cubic Mo (space group No. 229), (7 7 -2)-oriented surface, stepped surface with (110) terraces, unreconstructed / LDA on rescaled PBEsol geometries (remark: not checked against measurements) / surface energy 3.44 J/m2
freestanding ZrO$_2$ membrane with (100) faces and 8 cation layers, derived from the tetragonal P42/nmc polymorph, Miller indices referred to a 3.6 × 3.6 × 5.2 Å cell, 3 H$_2$O adsorbed per 37 Å² surface cell on each side / r2SCAN on r2SCAN+rVV10 geometries (remark: the same calculation in r2SCAN+rVV10 missed its lab check) / surface energy (mean of both faces, relative to the crystal and free H2O at 0 K) -0.19 J/m2
a free-standing (101) film of 2 cation layers cut from tetragonal (P42/nmc) HfO2, indexed on a 3.6 × 3.6 × 5.2 Å cell, bare / LDA on r2SCAN+rVV10 geometries (remark: not checked against measurements) / surface energy (mean of both faces) 1.41 J/m2 / energy relative to the bulk monoclinic (P21/c) phase 1100.3 meV per cation / energy of the crystal that it was cut from relative to the bulk monoclinic (P21/c) phase 114.6 meV per cation / magnitude of the difference between its faces' vacuum levels 0.00 eV
isolated slab with 6 metal-atom layers built from bulk P21/c Hf$_{0.5}$Zr$_{0.5}$O$_2$ in the (001) orientation, alternating Hf/Zr planes, under -1.5% in-plane biaxial strain, no adsorbates / LDA on r2SCAN+rVV10 geometries (remark: not checked against measurements) / surface energy (mean of both faces, relative to the equally strained crystal) 1.87 J/m2 / energy relative to the bulk monoclinic (P21/c) phase without strain 501.5 meV per cation / energy of the equally strained crystal that it was cut from relative to the bulk monoclinic (P21/c) phase without strain 0.2 meV per cation / magnitude of the difference between its faces' vacuum levels 0.10 eV